defect complex of an oxygen vacancy and an added hydrogen atom near the a-SiO2/a-InGaZnO4 heterointerface (model 2), 2.1 Å into the amorphous InGaZnO4 from interface 2 / HISS (remark: one site in one model; a lower structure may be missing; the passivant doesn't stay bonded at the defect; its depth differs with its charge; not checked against measurements) / binding energy (positive if bound) relative to a free H atom (Fermi level at the VBM of amorphous InGaZnO4) 5.66 eV / binding energy (positive if bound) relative to a free H atom (Fermi level at mid-gap of amorphous InGaZnO4) 3.88 eV / binding energy (positive if bound) relative to a free H atom (Fermi level at the CBM of amorphous InGaZnO4) 2.10 eV
solid Al2(NEt2)2(tBu)Cl3, molecular crystal, space group P21/c, 4 formula units per primitive cell, hypothetical packing copied from the Ga analogue / rev-vdW-DF2 / density 1.296 g/cm³ / lattice constant along the unique axis 11.998 Å